Simulation summary

[PBEsol] L10 FePt: density of states within about 0.2 eV of the Fermi level = 0.646 states/eV per atom, mean Fermi velocity = 5.147 10⁵ m/s, spin polarisation near the Fermi level = -34.87 %, shear modulus (Hill average) = 110.3 GPa, Young's modulus (Hill average) = 286.0 GPa, elastic constant C11 = 445.6 GPa